DFT results

According to DFT-HSE06, Cu substituting for Cd (site 4 of 5) in Cd5ZnSTe5 [P3m1] (1 in 15) (remark: doubtful) has a net spin moment of the cell of 0.000 μB and a largest spin moment on one atom of 0.000 μB.